Calculated properties

According to HISS+SOC, the (100) face of RbKBi<sub>2</sub>O<sub>4</sub> [C2] (9.8 Å thick) has an ionization potential (IP) of 6.13 eV.
According to LDA, the (100) surface of Y2S2Se [Immm] (12.0 Å film) has an ionization potential (IP) of 4.95 eV.
At the r²SCAN level, a neutral Sn<sub>Pd</sub> center (12-fold site) in Pd<sub>5</sub>SnGe [P4/mmm] (28 atoms per supercell) shows a density of states N(E) averaged over approximately E<sub>F</sub> ± 0.4 eV of 0.316 states/eV per atom.
According to vdW-DF-C09, the (010) face of Mg<sub>2</sub>Nb<sub>2</sub>O<sub>7</sub> [C2/m] (13.1 Å thick) has an electron affinity (EA) of 3.35 eV.
According to HSE, IrCo<sub>2</sub> [P-6m2] (remark: not the ground state) has a theoretical band-gap energy of 0.00 eV.
According to r²SCAN, the (10-11) surface of La2Pd6In [P-3m1] (11.6 Å film) has a mean distance to the closest neighbouring atom of 2.713 Å, an extent of the slab's atomic coordinates along the surface normal of 10.66 Å and a shortest nearest-neighbor distance of 2.589 Å.
According to r²SCAN, Cl substituting for O (3-fold site) in V2O5 [C2/m] (1 in 20) has a total magnetic moment per cell of 1 Bohr magnetons and a maximum site-projected spin moment of 0.472 Bohr magnetons.
At the HSE level, the (10-10) face of Y<sub>2</sub>ZrZn<sub>3</sub> [P-3m1] (8.4 Å thick) shows a density of states N(E) averaged over approximately E<sub>F</sub> ± 0.2 eV of 0.722 states/eV per atom.
According to EAM (force field), W<sub>4</sub>Ta<sub>7</sub>Mo<sub>5</sub> [P-43m] has a Voigt–Reuss–Hill shear modulus of 99.55 GPa, an E<sub>VRH</sub> of 261.7 GPa, a highest zone-center phonon frequency of the computed cell of 234.2 cm-1, an energy of mixing ΔE<sub>mix</sub> (reference states: WMo<sub>3</sub> and WTa<sub>3</sub>, both in space group Fm-3m) of -36.31 meV per atom, a Hill-averaged Poisson ratio of 0.314 and a longitudinal sound velocity v<sub>l</sub> (polycrystalline) of 4.869 km s⁻¹.
According to r²SCAN, a neutral Va<sub>Ga</sub> center (4-fold site) in Ba<sub>2</sub>Au<sub>4</sub>Ga<sub>3</sub>Sn [P-4m2] (30 atoms per supercell) has a mean radial displacement of the defect's first coordination shell (positive outward) of 0.171 Å and a maximum change in position of a host atom of 0.205 Å.
At the GGA-PBEsol level, InBiO4 [P2/c] shows a theoretical maximum bandgap in the neighbourhood of the Fermi energy of 1.333 eV and a theoretical highest occupied to lowest unoccupied eigenvalue gap of 0.000 eV.
According to GGA-PBEsol, a Ga<sub>Co</sub> center in D019 WCo<sub>3</sub> (5.56% Ga doping) (remark: doubtful: the cells may be in different spin or electronic states, so their differences needn't come from the stated change) has a density of states N(E) averaged over approximately E<sub>F</sub> ± 0.4 eV of 0.837 states/eV per atom.
According to GGA-PBEsol, a Se<sub>P</sub> center in Mo<sub>5</sub>B<sub>2</sub>P [Fmmm] (1 in every 4 substituted) has a ΔE<sub>sub</sub> of 2.23 eV.
At the r²SCAN level, the (101) surface of Y5Sn3 [I4/mcm] (10.8 Å film) shows a density of states N(E) averaged over approximately E<sub>F</sub> ± 0.2 eV of 0.913 states/eV per atom.
According to r2SCAN+SOC, an Al<sub>Zn</sub> center in Y<sub>6</sub>RhZn [C2/m] (1 in every 4 substituted) has a density of states N(E) averaged over approximately E<sub>F</sub> ± 0.4 eV of 1.155 states/eV per atom.
At the HSE level, Sr<sub>4</sub>TiCoO<sub>8</sub> [Cmmm] shows a magnetization M of 0.07 Bohr magnetons per atom.